First-principles data

With r2SCAN, we obtain for IrLaO<sub>6</sub>Sr<sub>2</sub> (space group P2<sub>1</sub>/c, No. 14) a 2p orbital population per O atom (occupied states) of 5.0 and a barycentre of the filled part of the O 2p band referenced to the Fermi energy of -3.45 eV.